HfTa₂Cr₈Al (P3m1, trigonal) by r2SCAN -> cell parameter a 4.865 Å, lattice parameter c 7.981 Å
MgZrPtAg (110) surface (F-43m, cubic), slab thickness = 7.0 Å by HSE12s -> work function 3.92 eV
Mg₂LaAg (F-43m, cubic) by HSE06 -> density of states within about 0.4 eV of the Fermi energy 0.505 states/eV per atom
IrNi₂RuCu₂ (C2/m, monoclinic) by PBEsol -> density of states within about 0.4 eV of the Fermi energy 1.080 states/eV per atom, mixing energy relative to IrNi₃Cu₂ and IrRu₃Cu₂ in the P-3m1 structure 21.27 meV/atom
Tl₃SeF (P2₁/m, monoclinic) by PET-MAD-S 1.6 (machine-learned potential) -> cell volume per atom 28.9 Å3/atom
HfTa₂AlC₂ (P6₃/mmc, hexagonal), B on the C site (BC), on 1 of 16 sublattice sites by PBEsol -> ΔE_sub 0.62 eV
Ta₉As₂Te₁₆ (P1, triclinic), pair in the close arrangement by rVV10 -> density of states within about 0.4 eV of the Fermi energy 0.451 states/eV per atom
NaNiO₆I (11-20) surface (P312, trigonal), slab thickness = 7.4 Å by HISS -> calculated E_gap 3.44 eV
Ti3PtO (I4/mcm), neutral Ti vacancy (14-fold site), 40-atom cell by r2SCAN -> density of states within about 0.4 eV of the Fermi energy 0.805 states/eV per atom
V₁₁Fe (Immm, orthorhombic) by HSE06 -> calculated E_gap 0.00 eV
Ti₅Si₃ (P6₃/mcm, hexagonal), Na on the Ti site (NaTi) (15-fold site), on 1 of 20 sublattice sites by r2SCAN -> cell parameter a 7.460 Å, lattice parameter c 5.164 Å, average distance from the dopant site to its 15 nearest neighbors 3.065 Å, relative change in volume per atom 1.516 %
V₂W₅ (C2/m, monoclinic) by MACE-MPA-0 (machine-learned potential) (remark: without LO-TO splitting) -> highest phonon wavenumber at q = 0 (without LO–TO splitting) 279 1/cm